compound & theory & remark & energy of the surface-bond-breaking configuration relative to the lowest-energy intact configuration [eV] \\
\hline
W6 cluster on a (101)-oriented α-cristobalite SiO2 substrate with an areal density of 4.9 Si-CH3/nm² & r2SCAN+rVV10 & this method missed its lab check; reactions weren't searched for, so a lower one may exist & -1.81 \\